Computed values

Cu2ZnGeTe3S in Cm was studied in DFT (r2SCAN), where its cell volume per atom equals 24.8 A^3/atom. Ba3SiO5 in I4/mcm was studied in DFT (r2SCAN), where its high-frequency dielectric constant equals 3.55, its lowest optical phonon frequency ω_opt(Γ) equals 43 cm-1 and its highest optical phonon frequency for q → 0 including the nonanalytic term equals 953 cm-1.